First-principles data

Compound, Symmetry, Theory, Mean bond length between the Ga site and its 6 nearest neighbours [angstrom]
monoclinic GaScGe2O7, C2, r2SCAN meta-GGA, 2.003